| Formula | Space group | Case | Functional | Result |
|---|---|---|---|---|
| Ag2NiO2(01-15) slab | R-3m | slab: large | learned potential, on a structure that it relaxed and DFT didn't | adsorption energy of H by a learned potential, on a structure that it relaxed and DFT didn't -1.07 eV; adsorption energy of S by a learned potential, on a structure that it relaxed and DFT didn't 0.37 eV; adsorption energy of H less that of S by a learned potential, on a structure that it relaxed and DFT didn't -1.43 eV |
| Au2TlP2(110) slab | Cmcm | slab: large | learned potential, on a structure that it relaxed and DFT didn't | adsorption energy of H by a learned potential, on a structure that it relaxed and DFT didn't -0.12 eV; adsorption energy of CO by a learned potential, on a structure that it relaxed and DFT didn't -0.18 eV; adsorption energy of H less that of CO by a learned potential, on a structure that it relaxed and DFT didn't 0.05 eV |
| ScTi2TaC4 | R-3m | (01-18) surface, slab: large | learned potential, on a structure that it relaxed and DFT didn't | adsorption energy of H by a learned potential, on a structure that it relaxed and DFT didn't -1.23 eV |
| TiGeSi(111) slab | Fdd2 | slab: large | learned potential, on a structure that it relaxed and DFT didn't | adsorption energy of H by a learned potential, on a structure that it relaxed and DFT didn't -0.09 eV |
| YAu2Ga(112) slab | Cmcm | slab: large | learned potential, on a structure that it relaxed and DFT didn't | adsorption energy of H by a learned potential, on a structure that it relaxed and DFT didn't -0.22 eV |
| Nb4O5(010) slab | Cmmm | slab: large | learned potential, on a structure that it relaxed and DFT didn't | adsorption energy of H by a learned potential, on a structure that it relaxed and DFT didn't 0.31 eV |
| SrV2O4(100) slab | Pmmn | slab: large | learned potential, on a structure that it relaxed and DFT didn't | adsorption energy of H by a learned potential, on a structure that it relaxed and DFT didn't -0.60 eV |
| γ-Pd2Zn11(110) slab | - | slab: large | learned potential, on a structure that it relaxed and DFT didn't | adsorption energy of H by a learned potential, on a structure that it relaxed and DFT didn't 0.13 eV; adsorption energy of CO by a learned potential, on a structure that it relaxed and DFT didn't -0.56 eV; adsorption energy of H less that of CO by a learned potential, on a structure that it relaxed and DFT didn't 0.69 eV |
| RuZn(001) slab | P4/nmm | - | learned potential, on a structure that it relaxed and DFT didn't | adsorption energy of H by a learned potential, on a structure that it relaxed and DFT didn't 0.12 eV; adsorption energy of CO by a learned potential, on a structure that it relaxed and DFT didn't -0.23 eV; adsorption energy of H less that of CO by a learned potential, on a structure that it relaxed and DFT didn't 0.35 eV |
| RuTa4Te4(110) slab | P4/mcc | slab: large | learned potential, on a structure that it relaxed and DFT didn't | adsorption energy of H by a learned potential, on a structure that it relaxed and DFT didn't 0.54 eV; adsorption energy of CO by a learned potential, on a structure that it relaxed and DFT didn't -0.17 eV; adsorption energy of H less that of CO by a learned potential, on a structure that it relaxed and DFT didn't 0.71 eV |
| PdAlSi(111) slab | F-43m | - | learned potential, on a structure that it relaxed and DFT didn't | adsorption energy of H by a learned potential, on a structure that it relaxed and DFT didn't -0.40 eV; adsorption energy of CO by a learned potential, on a structure that it relaxed and DFT didn't -0.57 eV; adsorption energy of H less that of CO by a learned potential, on a structure that it relaxed and DFT didn't 0.17 eV |
| V4Mn3Cu(001) slab | Pmma | slab: large | learned potential, on a structure that it relaxed and DFT didn't | adsorption energy of H by a learned potential, on a structure that it relaxed and DFT didn't -0.30 eV; adsorption energy of S by a learned potential, on a structure that it relaxed and DFT didn't -1.75 eV; adsorption energy of H less that of S by a learned potential, on a structure that it relaxed and DFT didn't 1.45 eV |
| RhSeCl(11-20) slab | R3m | slab: large | learned potential, on a structure that it relaxed and DFT didn't | adsorption energy of H by a learned potential, on a structure that it relaxed and DFT didn't -0.75 eV |
| PdTa4Te4(100) slab | Pbam | slab: large | learned potential, on a structure that it relaxed and DFT didn't | adsorption energy of H by a learned potential, on a structure that it relaxed and DFT didn't 0.40 eV; adsorption energy of OOH by a learned potential, on a structure that it relaxed and DFT didn't 3.77 eV; adsorption energy of H less that of OOH by a learned potential, on a structure that it relaxed and DFT didn't -3.37 eV |
| Zr8Ti4In4C6Bi3As(0001) slab | P-3m1 | slab: large | learned potential, on a structure that it relaxed and DFT didn't | adsorption energy of H by a learned potential, on a structure that it relaxed and DFT didn't 0.62 eV; adsorption energy of OH by a learned potential, on a structure that it relaxed and DFT didn't 1.26 eV; adsorption energy of H less that of OH by a learned potential, on a structure that it relaxed and DFT didn't -0.64 eV |
| Ir3PtSb4 | P63/mmc | (10-10) surface, slab: large | learned potential, on a structure that it relaxed and DFT didn't | adsorption energy of H by a learned potential, on a structure that it relaxed and DFT didn't -0.44 eV; adsorption energy of S by a learned potential, on a structure that it relaxed and DFT didn't -0.52 eV; adsorption energy of H less that of S by a learned potential, on a structure that it relaxed and DFT didn't 0.08 eV |